Within r²SCAN, the (Liᵢ–Sn_Hf) defect complex in monoclinic hafnium oxide (No. 14) (spin state with total moment 0 μB for defect charge +1 and 1 μB for defect charge 0) (remark: one charge is never the lowest (negative U); the host also self-traps holes; such energies were too low in their lab check) is found to have a vertical emission energy for radiative hole capture at charge state 0 of 2.51 eV.
Within HISS, Cᵢ in zincblende silicon carbide (spin state with total moment 1 μB for defect charge +1 and 2 μB for defect charge 0) (remark: a lower electronic state was found; the spin is unsure; such values missed their lab check) is found to have a vertical photoluminescence energy for electron capture at charge +1 of 0.23 eV, a vertical photoionization energy for electron emission from charge state 0 of 1.44 eV, a vertical emission energy for radiative hole capture at charge state 0 of 1.31 eV and an E_abs for hole photoemission to the valence band from q = +1 (vertical) of 2.53 eV.
The (Cᵢ–Pt_Si) defect complex in c-silicon (total spin moment of 0 μB in the 0 charge state and 1 μB in the -1 charge state, with a metastable structure in the 0 charge state) was studied in DD-r2SCAN (remark: the same atoms are lower as another defect; a lower electronic state was found; such values missed their lab check), where its vertical photoluminescence energy for electron capture at charge 0 equals 0.40 eV, its vertical photoionization energy for electron emission from charge state -1 equals 1.05 eV, its vertical emission energy for radiative hole capture at charge state -1 equals 0.10 eV and its E_abs for hole photoemission to the valence band from q = 0 (vertical) equals 0.75 eV.
Interstitial O in β-Ga2O3 (C2/m) (net spin 0 μB at charge 0 and 1 μB at charge -1, in a metastable form at charge 0) was studied in HSE (remark: one charge is never the lowest (negative U); the host also self-traps holes; such energies were too low in their lab check), where its vertical emission energy for radiative hole capture at charge state -1 equals 0.73 eV.
N on C's site in C (Fd-3m) (net spin 1 μB at charge 0 and 0 μB at charge -1) was studied in DD-r2SCAN (remark: such values missed their lab check), where its vertical photoluminescence energy for electron capture at charge 0 equals 0.45 eV, its vertical photoionization energy for electron emission from charge state -1 equals 1.10 eV, its vertical emission energy for radiative hole capture at charge state -1 equals 4.49 eV and its E_abs for hole photoemission to the valence band from q = 0 (vertical) equals 5.14 eV.